First-principles data

According to r2SCAN, a (210) slab of tetragonal Cr4Zr4Si7 in I4/mmm (top layer Zr (out of ZrSi), then ZrSi2 and, on the other side, top layer Si (out of ZrSi), then ZrCr2) has an average surface formation energy of 2.21 J m-2 and a mean surface stress (f_xx + f_yy)/2 (tension positive) of 0.3 N/m.